Computed values

Compound  Symmetry  Functional  Reflectance (λ = 450 nm) [%]  Reflectance (λ = 550 nm) [%]  Reflectance (λ = 633 nm) [%]  Reflectance (λ = 650 nm) [%]
HoRu2SiC  Cmcm  r2SCAN  45  49  49  49
ScZr4Ti  C2/c  r2SCAN  56  59  60  60
Sr5Al9  R-3m  r2SCAN  58  56  53  53
Sc3Ni7Ga2  R-3m  r2SCAN  52  55  61  63
Mg2ZrPt3  P-3m1  r2SCAN  40  52  66  68
ZrTi2InB  P4/mmm  r2SCAN  54  56  50  50
Ca2Rh4PtB4  Fmmm  r2SCAN  42  52  59  60
Hf2Ni7  C2/m  r2SCAN  52  59  63  63